First-principles data

| Formula | System | Functional | Remark | ZFS parameter D (spin-spin only) [MHz] | Absolute value of the rhombic ZFS parameter E (spin-spin part) [MHz] |
|---|---|---|---|---|---|
| 4H-SiC | Be_Si, 4H host, spin-1 center with charge 0 at the hexagonal silicon site, roughly Cs symmetric | DD-PBE0 on HSE06 geometries | such values missed their lab check; not corrected for spin contamination | 1822 | 311 |